First-principles data

According to MACE-MPA-0 (machine-learned potential), TiRu4Al3 (Cmmm) has a bulk modulus of 198 GPa.
According to HSE06, Pb2CdSnS4 (R-3m, #166) has a mean electron mass of 0.19 electron masses.
According to r2SCAN, Y4BSeS2 (P2/m, #10) has a density of 4.872 g/cm³ and a mean distance to the nearest neighbour of 2.703 Å.
According to r2SCAN, CaCrH6 (R-3, #148) has a mean distance to the nearest neighbour of 1.780 Å, a lattice constant c of 8.567 Å and a mean distance from the H site to its first shell of neighbours of 1.701 Å.